DFT results

trigonal AlF$_9$Ga$_2$ [P$\bar{3}$m1] | SevenNet-0 (machine-learned potential) | Debye temperature from elastic constants 570.4 K
trigonal AlIn$_2$N$_3$ [P3m1], point defect Pb$_{Al}$, sublattice concentration 1/4 | PBEsol | length of lattice vector a 3.443 Å | lattice constant c 8.423 Å | avg. dopant–NN distance (4 neighbors) 2.280 Å | relative change in volume per atom 4.690 %
trigonal SiSn$_5$ [P$\bar{3}$m1], point defect Cu$_{i}^{×}$, periodic cell with 36 atoms | PBEsol | calculated electronic gap between occupied and empty levels 0.000 eV
rhombohedral N$_2$TiZr [R$\bar{3}$m], point defect V$_{Ti}^{×}$, periodic cell with 28 atoms | r²SCAN | electronic density of states near the Fermi level (within about 0.4 eV) 0.284 states/eV per atom